We ran HSE06, of the electrons alone, at long wavelengths on orthorhombic In2W3O12 and found that its optical birefringence is 0.018 and its refractive index is 1.634.
We ran r2SCAN, of the electrons alone, at long wavelengths on monoclinic ordered Sr0.25Ca0.75MgSi2O6 (No. 3) and found that its optical birefringence is 0.036 and its refractive index is 1.693.
When SrSm2O4 (Fd-3m) is calculated with r2SCAN, of the electrons alone, at long wavelengths, the optical birefringence is 0.000 and the refractive index is 1.896.
We ran HSEsol, of the electrons alone, at long wavelengths on half-Heusler TiPtGe and found that its optical birefringence is 0.000 and its refractive index is 3.957.
When tetragonal ordered Cd0.5Zn0.5GeP2 (No. 82) is calculated with r2SCANh, of the electrons alone, at long wavelengths, the optical birefringence is 0.028 and the refractive index is 3.152.
When B1 BaO is calculated with PBE0, of the electrons alone, at long wavelengths, the optical birefringence is 0.000 and the refractive index is 1.912. In experiments on BaO (Fm-3m), the refractive index is 1.98 (at 589 nm, made by fusion).
We ran r2SCANh, of the electrons alone, at long wavelengths on tetragonal SrO2 (No. 139) and found that its optical birefringence is 0.086 and its refractive index is 1.732.
We ran r2SCANh, of the electrons alone, at long wavelengths on orthorhombic Sc2W3O12 (No. 60) and found that its optical birefringence is 0.026 and its refractive index is 1.699.
We ran r2SCAN, of the electrons alone, at long wavelengths on Ti2SnO6 (P-31m) and found that its optical birefringence is 0.272 and its refractive index is 2.375.
When orthorhombic Ca2Nb2O7 (No. 63) is calculated with r2SCANh, of the electrons alone, at long wavelengths, the optical birefringence is 0.088 and the refractive index is 2.076. Experiment gives Ca2Nb2O7 (P21) a refractive index of 2.17 (single crystal, greatest principal value).
When orthorhombic RaSrDy4O8 (No. 26) is calculated with PBE0, of the electrons alone, at long wavelengths, the optical birefringence is 0.039 and the refractive index is 1.947.
When monoclinic Y2Ge2O7 (No. 14) is calculated with r2SCAN, of the electrons alone, at long wavelengths, the optical birefringence is 0.037 and the refractive index is 1.819. In the lab, Y2Ge2O7 (P41212) shows a refractive index of 1.84.
When rhombohedral PbNb2O6 (R3m) is calculated with r2SCANh, of the electrons alone, at long wavelengths, the optical birefringence is 0.003 and the refractive index is 2.279. As measured, it has a refractive index of 2.485 (changbaiite (trigonal), at 589 nm, along c).
When trigonal LaCoTeO6 (No. 163) is calculated with r2SCAN+U, of the electrons alone, at long wavelengths, the optical birefringence is 0.153 and the refractive index is 2.070.
When orthorhombic ordered Sn0.25Ge0.75O2 (No. 71) is calculated with r2SCANh, of the electrons alone, at long wavelengths, the optical birefringence is 0.088 and the refractive index is 1.972.
When monoclinic ordered Hf0.5Zr0.5O2 (No. 14) is calculated with PBE0, of the electrons alone, at long wavelengths, the optical birefringence is 0.120 and the refractive index is 2.047.
When monoclinic ordered ZnSnSb0.5P1.5 (No. 5) is calculated with r2SCAN, of the electrons alone, at long wavelengths, the optical birefringence is 0.205 and the refractive index is 3.528.
We ran HSE06, on the structure from r2SCAN+U, of the electrons alone, at long wavelengths on CuMnVO4 (Cmcm) and found that its optical birefringence is 0.243 and its refractive index is 2.247.
We ran r2SCANh, of the electrons alone, at long wavelengths on monoclinic Ag2HgSiTe2Se2 (No. 5) and found that its optical birefringence is 0.026 and its refractive index is 2.894.
When monoclinic Fe2O(PO4) (No. 15) is calculated with PBEsol+U, on the structure from r2SCAN+U, of the electrons alone, at long wavelengths, the optical birefringence is 0.925 and the refractive index is 2.849.
When perovskite DyInO3 is calculated with r2SCAN, of the electrons alone, at long wavelengths, the optical birefringence is 0.048 and the refractive index is 2.058.
We ran r2SCAN, of the electrons alone, at long wavelengths on orthorhombic Cu2CdGeSe2S2 (No. 31) and found that its optical birefringence is 0.212 and its refractive index is 3.040.
We ran HSE06, of the electrons alone, at long wavelengths on monoclinic WSiO5 (No. 15) and found that its optical birefringence is 0.327 and its refractive index is 1.996.
We ran HSE06, on the structure from r2SCAN, of the electrons alone, at long wavelengths on Gd5Y3O12 (I212121) and found that its optical birefringence is 0.000 and its refractive index is 1.904.
When RbPrO2 (R-3m) is calculated with r2SCANh, of the electrons alone, at long wavelengths, the optical birefringence is 0.141 and the refractive index is 1.859.
We ran r2SCANh, of the electrons alone, at long wavelengths on monoclinic Pb2Ti3O8 (No. 11) and found that its optical birefringence is 0.142 and its refractive index is 2.209.
When triclinic SmSbO4 (No. 2) is calculated with r2SCANh, of the electrons alone, at long wavelengths, the optical birefringence is 0.054 and the refractive index is 1.974.
When tetragonal InAsS4 (No. 82) is calculated with HSEsol, of the electrons alone, at long wavelengths, the optical birefringence is 0.043 and the refractive index is 2.260.
When orthorhombic Sr2SiO4 (No. 36) is calculated with r2SCAN0, of the electrons alone, at long wavelengths, the optical birefringence is 0.053 and the refractive index is 1.828. Experimentally, Sr2SiO4 (phase not stated) has a refractive index of 1.756 (at 589 nm, greatest principal value).
We ran HSE06, on the structure from r2SCAN, of the electrons alone, at long wavelengths on orthorhombic GdInO3 and found that its optical birefringence is 0.044 and its refractive index is 2.038.
We ran r2SCAN, of the electrons alone, at long wavelengths on tetragonal ordered MgTe0.75Se0.25 (No. 115) and found that its optical birefringence is 0.007 and its refractive index is 2.198.
We ran PBEsol, on the structure from r2SCAN+rVV10, of the electrons alone, at long wavelengths on monoclinic Gd4Al4O11 (No. 6) and found that its optical birefringence is 0.108 and its refractive index is 2.692.